crystal	space group	system	theory	result
SrRhNi	Imma	-	DFT (PBEsol)	density of states within about 0.2 eV of the Fermi energy 0.849 states/eV per atom; G_Hill 45.80 GPa; E_Hill 120.3 GPa; Poisson's ratio (Hill) 0.314; speed of sound (longitudinal, polycrystalline) 4.594 km s⁻¹; S-wave velocity of the polycrystalline material 2.393 km s⁻¹
tetragonal ZrNbSn	I4/mmm, tetragonal	+3% (110) biaxial strain, out-of-plane dimension fixed	r2SCAN+D3(BJ)-ATM	density of states within about 0.2 eV of the Fermi energy 0.553 states/eV per atom; energy difference ΔE with respect to the unstrained lattice 38.42 meV atom⁻¹; mean in-plane stress σ_∥ (positive = tensile) 9.049 GPa
AgLaRu2Ge2	P4mm	-	DFT (PBEsol)	density of states within about 0.2 eV of the Fermi energy 0.321 states/eV per atom; G_Hill 27.72 GPa; E_Hill 76.76 GPa; second-order elastic constant C11 194.0 GPa; second-order elastic constant C12 76.10 GPa; second-order elastic constant C13 70.48 GPa
trigonal W2HfSi2C5	P3m1, trigonal	at the lattice parameters of W2TiSi2C5	DFT (PBEsol)	density of states within about 0.2 eV of the Fermi energy 0.516 states/eV per atom